SrHCl(001) [P4/nmm] contacted by WTe₂(001) [Pmn2₁] by r2SCAN+rVV10 with HSE06 band edges (remark: this method failed a lab check: a barrier's change between two metals on one substrate) → n-type barrier height 2.64 eV, p-type barrier height 2.40 eV